DFT (PBE) run on Fe2CdBa3O6 (C2/m) finished: Ba–neighbour distance averaged over the 8 closest atoms = 2.817 angstrom
DFT (PBE) run on BaSrZrRuO6 (Cm) finished: Ba–neighbour distance averaged over the 8 closest atoms = 2.733 angstrom, Sr–neighbour distance averaged over the 8 closest atoms = 2.638 angstrom